DFT results

ScGaN2 [R-3m], +2% uniaxial strain along [0001] by DD-RSH-CAM -> calculated smallest direct gap 4.069 eV
cubic niobium osmium arsenide NbOsAs [F$\bar{4}$3m, No. 216] by LDA (remark: doubtful: the gap is so narrow that the bands may be crossed or inverted) -> calculated smallest direct gap 1.389 eV